{"compound": "Bi4Sb4S6TeSe5", "space_group": "Pm", "method": "rev-vdW-DF2", "ΔH_mix relative to Bi2Sb2S3Te3 (R3m) and Bi2Sb2S3Se3 (R3m) [meV per atom]": 5.399}
{"compound": "anti-CdI2-type Ti2O", "space_group": "P-3m1", "system": "(10-10) surface, 12.9 Å film", "method": "LDA", "theoretical Eg [eV]": 0.00}